First-principles data

- gaseous [AlH3]2, name: aluminium trihydride dimer: ωB97M-V without VV10//ωB97X-D3(BJ) permanent electric dipole moment 0.01 D